CO* → C* + O* on CO-precovered Mo(110) (12.5 CO/nm²), supercell area of 1.12 nm² by rev-vdW-DF2 (remark: this method missed its lab check on clean surfaces' barriers; the barrier may be too high, as the path starts above the reactants' lowest state) -> activation barrier from the adsorbed reactant 1.64 eV, reverse activation barrier from the separately adsorbed products 2.39 eV, energy of the transition state relative to the gas-phase reactant 0.50 eV, energy of the transition state less that on the clean surface, both relative to the gas 1.64 eV
CH3CH2C(C)(O)CHCHC* → CH3CH2C(O)CHCHC* + C* on Rh(211) by optB88-vdW//rev-vdW-DF2 (remark: the same calculation in rev-vdW-DF2 missed its lab check) -> activation barrier from the adsorbed reactant 0.85 eV
the reaction SiHCl2* → SiCl2* + H* on Si-terminated IrSi(011) (axes b < a < c) by r²SCAN+rVV10//rev-vdW-DF2 (remark: the same calculation in rev-vdW-DF2 missed its lab check; a lower path, on which other bonds change too, may exist) -> activation barrier from the adsorbed reactant 0.48 eV
CH2CHC* → CH2* + CHC* reaction on silicon-terminated PtSi(011) (axes b < a < c) by rev-vdW-DF2 (remark: this method missed its lab check) -> activation barrier from the adsorbed reactant 1.56 eV